At the r2SCAN+rVV10 level, ZrSi2Ge [I4/mmm] shows an E_f of -0.14 eV atom⁻¹.

At the r2SCAN+SOC level, orthorhombic In2NP [Pmc2_1, #26] (remark: doubtful: it includes the strain energy of another functional's geometry) shows an E_f of -0.13 eV atom⁻¹.

Experiment gives MgWO4 (P2/c) a formation enthalpy of -345.2 kcal/mol (298 K). According to DFT (r2SCAN), orthorhombic MgWO4 [Cmcm, #63] has an E_f of -2.60 eV atom⁻¹.

At the DFT (r2SCAN) level, monoclinic BeCd2STe2 [Cm, #8] shows an E_f of -0.62 eV atom⁻¹.

At the AM05 level, monoclinic Al6TeSe5 [C2/m, #12] (remark: doubtful: it includes the strain energy of another functional's geometry) shows an E_f of -0.34 eV atom⁻¹.

According to WC, hexagonal Ca3AuAl3Si2 [P-62m, #189] (remark: doubtful: it includes the strain energy of another functional's geometry) has an E_f of -0.59 eV atom⁻¹.

According to LAK, hexagonal Hf2GaP [P6_3/mmc, #194] has an E_f of -0.83 eV atom⁻¹.

According to r2SCAN+SOC, rhombohedral In3Al2As4Sb [R3m, #160] has an E_f of -0.40 eV atom⁻¹.

According to PET-OMat-S (machine-learned potential), tetragonal MnPd5P [P4/mmm, #123] has an E_f of -0.44 eV atom⁻¹.

At the MACE-MPA-0 (machine-learned potential) level, cubic ordered Ta0.5Nb0.5Cr2 [F-43m, #216] shows an E_f of -0.08 eV atom⁻¹.

At the hybrid DFT (HSE06) level, tetragonal Na2BaSrP2 [P-4m2, #115] shows an E_f of -0.87 eV atom⁻¹.

At the WC level, monoclinic Ga2AlB3N2P4 [Cm, #8] (remark: doubtful: it includes the strain energy of another functional's geometry) shows an E_f of -0.42 eV atom⁻¹.

According to DFT (LDA), tetragonal Ba2CuAl7 [P-4m2, #115] has an E_f of -0.24 eV atom⁻¹.

At the DFT (LDA) level, orthorhombic K2Li2TiSe4 [C222, #21] shows an E_f of -1.27 eV atom⁻¹.

According to DFT (r2SCAN), orthorhombic PbGe [Imm2, #44] has an E_f of 0.19 eV atom⁻¹.

According to r2SCAN+rVV10, monoclinic Cu2MnSiS3Te [Cm, #8] (remark: not the ground state) has an E_f of -0.60 eV atom⁻¹.

According to PET-OMAD-S (machine-learned potential), tetragonal NaMg2InS4 [I-42m, #121] has an E_f of -1.12 eV atom⁻¹.

According to DFT (r2SCAN), Rb2MnSnS4 [I-42m] has an E_f of -1.11 eV atom⁻¹.

At the DFT (LDA) level, tetragonal RbLiMgS2 [I-4m2, #119] (remark: doubtful: it includes the strain energy of another functional's geometry) shows an E_f of -1.48 eV atom⁻¹.

At the DFT (r2SCAN) level, monoclinic MgZn5CdTe7 [Cm, #8] shows an E_f of -0.62 eV atom⁻¹.

At the hybrid DFT (HSE06) level, Sc3SnC [Pm-3m] (remark: doubtful: it includes the strain energy of another functional's geometry) shows an E_f of -0.92 eV atom⁻¹.

At the r2SCAN+D3(BJ)-ATM level, tetragonal Ga4GeO4 [I-4, #82] (remark: doubtful: it includes the strain energy of another functional's geometry) shows an E_f of -1.35 eV atom⁻¹.

According to PET-OMat-S (machine-learned potential), tetragonal AgZnGa6 [P4/mmm, #123] has an E_f of 0.04 eV atom⁻¹.

At the WC level, stannite Cu2ZnSiS4 shows an E_f of -0.59 eV atom⁻¹.